First-principles data

α-cristobalite SiO2(101) with 4.9 single silanols per nm², band of the symmetric In-O stretch of OH bonded to In (mixed with the bend of OH bonded to In and Si; one mode per cell) at the reacting site before the step In-O-H* + HfCl4 → In-O-HfCl3* + HCl (earlier: InMe3 binds at O-H and loses Me as CH4, then H2O replaces the grafted group's Me with OH, releasing CH4 (twice)), 1.6 nm² cell
functional: r2SCAN+rVV10
remark: less sure, as it couples to atoms that were held
proportion of the band due to the named motion: 56 %